{"formula": "alpha′-Ga₂S₃", "sg": "Cc, No. 9", "xc": "r2SCAN+rVV10", "magnetic moment per atom [μ_B/atom]": 0.00}
{"formula": "orthorhombic S₂Cl₂", "sg": "Fdd2, No. 43", "xc": "r2SCAN+D4", "magnetic moment per atom [μ_B/atom]": 0.00}
{"formula": "La2CoVO6", "sg": "P21/c", "xc": "r2SCAN+U", "magnetic moment per atom [μ_B/atom]": 0.00}
{"formula": "CsRbIn2F6", "sg": "R3", "xc": "r²SCAN", "magnetic moment per atom [μ_B/atom]": 0.00}
{"formula": "K5Ag3F12", "sg": "P-1", "xc": "r²SCAN", "remark": "the magnetic order is undecided", "magnetic moment per atom [μ_B/atom]": 0.00}
{"formula": "rhombohedral Be₁₂C₃N₄", "sg": "R3, No. 146", "xc": "GGA-PBE", "magnetic moment per atom [μ_B/atom]": 0.00}
{"formula": "monoclinic V₈O₉", "sg": "Cm, No. 8", "xc": "r2SCAN+U", "magnetic moment per atom [μ_B/atom]": 0.00}
{"formula": "NaCl-type GdTe", "xc": "r²SCAN", "magnetic moment per atom [μ_B/atom]": 0.00}